| crystal | system | method | remark | log₁₀ of the pseudo-first-order rate constant per bond in s⁻¹, in equilibrium with gas at 1 bar and 400 °C | log₁₀ of the pseudo-first-order rate constant per bond in s⁻¹, in equilibrium with gas at 1 bar and 900 °C |
|---|---|---|---|---|---|
| a-Si:H with 10 at.% H (H12Si108 model) | reaction Si-H + H2S → Si-SH + H2 of one molecule with one Si-H bond, typical single bond, r = 1.5 Å, attacked Si (1 H, 3 Si), leaving H (1 Si) | transition-state theory on r²SCAN+rVV10 | not checked against measurements; a learned potential made the glass; other bonds change too; some cells of the glass have a lower form; no tunnelling or back reaction | -9.1 | -2.8 |